Simulation summary

r2SCAN+rVV10 gives a surface Rh atom (bonded to 9 Rh, and to C and Al of the adsorbate; 0.2 Å above the adsorbate-free surface's top heavy atom; one of 2 alike) beside intact adsorbed AlMe3 on clean Rh(111) (surface coverage 1.01 nm⁻²) a shortest bond length Rh-Rh of 2.66 Å, a longest bond length Rh-Rh of 2.81 Å, a bond length Rh-C (to the adsorbate) of 2.15 Å and a bond length Rh-Al (to the adsorbate) of 2.47 Å.